Computed values

r2SCAN+rVV10 run on Mn1 Ru2 Ta3 (space group P4/mmm), (110) slab, 8.6 Å film finished: electron work function = 4.72 eV
LDA run on ordered Mg0.2Cd0.6Zn0.2Te (space group R3m), (11-20) slab, 6.8 Å film (remark: doubtful: it includes the strain energy of another functional's geometry) finished: surface energy per unit area = 0.43 J m-2